{"compound": "amorphous Si3N4", "system": "Ru on Si's site, mean over sites, Fermi level at the valence band's top, against hcp Ru and Si", "method": "r2SCAN meta-GGA", "remark": "the same calculation in HSE06 failed its lab check in oxides; a learned potential made the glass", "formation energy (charge +2) [eV]": 5.19, "formation energy (charge +1) [eV]": 4.79, "formation energy (charge 0) [eV]": 5.04, "formation energy (charge -1) [eV]": 6.46, "formation energy (charge -2) [eV]": 8.66}
{"compound": "monoclinic Mg3 Pt1 Sn1", "space_group": "C2/m, no. 12", "method": "r2SCAN meta-GGA", "field gradient Vzz (Pt) [×10²¹ V/m²]": 9.62, "field gradient's asymmetry (Pt)": 0.29}
{"compound": "tetragonal Co1 Pt1", "space_group": "P4/nmm, no. 129", "method": "r2SCAN with spin–orbit coupling", "magnetic anisotropy constant [MJ/m³]": -7.98, "magnetic anisotropy energy [meV per magnetic atom]": -1.3, "experiment": "Co1 Pt1 (L1_0, P4/mmm): magnetic anisotropy constant = 4.9 MJ/m³ (K1)"}
{"compound": "bixbyite In2O3", "space_group": "Ia-3", "system": "Al on In's site, site 8a at 0 0 0, in the growth that favours it most", "method": "r2SCAN with HSE06 band edges", "formation energy with Fermi level at valence band top (charge +2) [eV]": 0.04, "formation energy with Fermi level at valence band top (charge +1) [eV]": 0.28, "formation energy with Fermi level at valence band top (charge 0) [eV]": 0.82}
{"compound": "C2/m TaTe2(20-1) on Fm-3m PbSe(110)", "method": "r2SCAN+rVV10 with HSE06 band edges", "remark": "this method failed a lab check: a barrier's change between two metals on one substrate", "electron barrier [eV]": 0.12, "hole barrier [eV]": 0.03}
{"compound": "monoclinic B1 Eu2 Os2 Si2", "space_group": "C2/m, no. 12", "method": "r2SCAN meta-GGA", "field gradient Vzz (Os) [×10²¹ V/m²]": 8.09, "field gradient's asymmetry (Os)": 0.47}
{"compound": "monoclinic Fe2 O1 Pd1", "space_group": "Cm, no. 8", "method": "r2SCAN meta-GGA", "energy of formation [eV per atom]": -0.5}
{"compound": "monoclinic Cl9 Cs3 Tl1 V2", "space_group": "C2/m, no. 12", "method": "r2SCAN+U+rVV10", "Neel temperature [K]": 9.4}
{"compound": "monoclinic Ba3 N1 S1", "space_group": "C2/c, no. 15", "method": "r2SCAN+rVV10", "computed least direct gap [eV]": 0.33}
{"compound": "orthorhombic Au1 P3 Pr2", "space_group": "Pnma, no. 62", "method": "r2SCAN meta-GGA", "field gradient Vzz (Au) [×10²¹ V/m²]": 36.8, "field gradient's asymmetry (Au)": 0.32, "quadrupole coupling size (Au) [MHz]": 486, "highest NQR line (Au) [MHz]": 247}
{"compound": "rhombohedral Au1 Cu2 In4", "space_group": "R-3m, no. 166", "system": "Au-197 Mossbauer data", "method": "r2SCAN meta-GGA", "quadrupole splitting (Au) [mm/s]": -2.49, "field gradient Vzz (Au) [×10²¹ V/m²]": -23.5, "field gradient's asymmetry (Au)": 0.01}
{"compound": "orthorhombic C2 Sc7 Sn3", "space_group": "Cmmm, no. 65", "method": "r2SCAN meta-GGA", "elastic constant (C44) [GPa]": 22.4}
{"compound": "monolayer GeBi2Te4 stacked on monolayer phosphorene", "method": "HSE06 with a spin-orbit shift", "computed lower sheet's gap [eV]": 1.554, "computed upper sheet's gap [eV]": 0.532}
{"compound": "beta-Rb2C2O4", "system": "hole carriers", "method": "HSE06 with spin–orbit coupling", "remark": "The holes are so heavy that they may hop rather than move in bands, which the calculation assumes", "highest power factor over relaxation time (300 K) [×10¹⁰ W/(m K² s)]": 12, "highest power factor over relaxation time (600 K) [×10¹⁰ W/(m K² s)]": 13, "highest power factor over relaxation time (900 K) [×10¹⁰ W/(m K² s)]": 11}
{"compound": "HfZr2Ir2In3", "space_group": "Amm2", "method": "r2SCAN meta-GGA", "field gradient Vzz (Hf) [×10²¹ V/m²]": 29.6, "quadrupole coupling size (Hf) [MHz]": 2416, "highest NQR line (Hf) [MHz]": 513}
{"compound": "tetragonal Ir1 Ni6 Pt1", "space_group": "P4/mmm, no. 123", "method": "r2SCAN with spin–orbit coupling", "orbital moments (spins along c, Ir) [μB]": 0.174, "orbital moments (spins along a, Ir) [μB]": 0.170, "orbital moments (spins along a, Pt) [μB]": 0.118}